{"compound": "tetragonal Ta-Cr-Fe compound Ta4CrFe3", "space_group": "No. 139", "method": "r2SCAN meta-GGA", "magnetic moment [μB per atom]": 0.26}